Simulation summary

Formula; Space group; Case; Theory; Change in volume [%]
Sr2BiNbO6; P4/mmm; at 5 GPa; GGA-PBE; -3.941